Simulation summary

Within DFT (r2SCAN), manganese substituting for iridium (MnIr) in Ir2ZnAl (P4/mmm) (1-in-16 replacement) is found to have a DOS within ~0.4 eV of EF of 0.218 states/eV per atom, a spin polarization near EF of 1.32 %, a total magnetization of the cell of 3.845 Bohr magnetons and a maximum local spin moment of 3.669 Bohr magnetons.